DFT results

HfZr4N5(001) surface in I4/m, thickness t = 9.1 Å by PET-OMat-S (machine-learned potential) → surface energy per unit area 1.16 J m-2
GaAlO3(100) surface in Pmn21, thickness t = 7.7 Å by PBE+D3(BJ) (remark: doubtful: it includes the strain energy of another functional's geometry) → surface energy per unit area 1.25 J m-2
Ge2SeTe(010) surface in Cm, thickness t = 4.0 Å by CHGNet 0.3.0 (machine-learned potential) → surface energy per unit area 0.14 J m-2
tetragonal zirconium trialuminide(100) surface, thickness t = 10.0 Å by EAM (force field) → surface energy per unit area 1.03 J m-2
β1-NiZn in P4/mmm, (110) surface, 7.5 Å film by PBEsol → surface energy per unit area 1.93 J m-2
rutile stannic oxide(100) surface, thickness t = 11.9 Å by PW91 (remark: doubtful: it includes the strain energy of another functional's geometry) → surface energy per unit area 1.08 J m-2
TiGaSb(100) surface in Fdd2, thickness t = 4.0 Å by MACE-MPA-0 (machine-learned potential) → surface energy per unit area 0.98 J m-2
Pt in Fm-3m, (001) surface, 5.9 Å film by r2SCAN → surface energy per unit area 2.08 J m-2 [experimental value: Pt (Fm-3m): mean surface energy = 2.28 J/m² (at the melting point)]
Cu3Ni(111) surface in Pm-3m, thickness t = 6.1 Å by SevenNet-l3i5 (machine-learned potential) → surface energy per unit area 1.37 J m-2
RhAl3(110) surface in P4/mmm, thickness t = 10.1 Å by LDA (remark: doubtful: it includes the strain energy of another functional's geometry) → surface energy per unit area 1.71 J m-2
HInO2(100) surface in Pmn21, thickness t = 4.9 Å by revPBE (remark: doubtful: it includes the strain energy of another functional's geometry) → surface energy per unit area 1.15 J m-2
CuAgInSn in P3m1, (11-20) surface, 8.5 Å film by MACE-MPA-0 (machine-learned potential) → surface energy per unit area 0.40 J m-2
PdAuSn8(010) surface in C222, thickness t = 5.8 Å by SevenNet-0 (machine-learned potential) → surface energy per unit area 0.16 J m-2
GaAl4N5(100) surface in C2/m, thickness t = 8.4 Å by PBE → surface energy per unit area 3.83 J m-2
Al2AsSb in P3m1, (11-20) surface, 4.2 Å film by PBEsol (remark: doubtful: it includes the strain energy of another functional's geometry) → surface energy per unit area 0.57 J m-2
IrGe in Pnma, (001) surface, 12.5 Å film by rev-vdW-DF2 → surface energy per unit area 1.68 J m-2
TiVO4(100) surface in Cmmm, thickness t = 6.4 Å by PBE (remark: doubtful: it includes the strain energy of another functional's geometry) → surface energy per unit area 0.18 J m-2
Ti3CrN4(010) surface in C2/m, thickness t = 5.9 Å by optB88-vdW (remark: doubtful: it includes the strain energy of another functional's geometry) → surface energy per unit area 2.89 J m-2
cubic germanium monotelluride(100) surface in Fm-3m, thickness t = 6.0 Å by PBE (remark: doubtful: it includes the strain energy of another functional's geometry) → surface energy per unit area 0.07 J m-2
thorium digermanide(001) surface in Cmcm, thickness t = 9.9 Å by PBEsol → surface energy per unit area 1.17 J m-2
zinc telluride(110) surface in F-43m, thickness t = 12.9 Å by PBE (remark: doubtful: it includes the strain energy of another functional's geometry) → surface energy per unit area 0.23 J m-2 [experimental value: surface energy = 0.56 J/m² ((110) face, fracture energy, fracture experiments)]
Co2NiSi6 in Immm, (110) surface, 9.2 Å film by SevenNet-l3i5 (machine-learned potential) → surface energy per unit area 1.27 J m-2
PdNi4 in C2/m, (100) surface, 7.2 Å film by PBEsol → surface energy per unit area 2.27 J m-2
HfTiN in Pmn21, (100) surface, 7.9 Å film by PBE+rVV10L (remark: doubtful: it includes the strain energy of another functional's geometry) → surface energy per unit area 2.68 J m-2
Pd3Zn in P63/mmc, (0001) surface, 9.0 Å film by PET-OMAD-S (machine-learned potential) → surface energy per unit area 1.45 J m-2
BaSrO2(110) surface in P4/mmm, thickness t = 8.0 Å by rigid-ion Morse (force field) → surface energy per unit area 0.54 J m-2
L12 Pd3Sn(111) surface, thickness t = 9.3 Å by PET-MAD-S 1.6 (machine-learned potential) → surface energy per unit area 1.28 J m-2
ScVGe2Si2(010) surface in Amm2, thickness t = 5.4 Å by PBEsol → surface energy per unit area 1.72 J m-2
FeCoNi in Imm2, (010) surface, 8.8 Å film by PBEsol → surface energy per unit area 2.80 J m-2
TiIrO4(100) surface in Cmmm, thickness t = 6.4 Å by PBE (remark: doubtful: it includes the strain energy of another functional's geometry) → surface energy per unit area 1.10 J m-2
Pt5NiGe3Si(010) surface in Amm2, thickness t = 6.9 Å by r2SCAN → surface energy per unit area 1.25 J m-2
CoNiGeSi(010) surface in Pmc21, thickness t = 11.8 Å by r2SCAN (remark: doubtful: it includes the strain energy of another functional's geometry) → surface energy per unit area 2.11 J m-2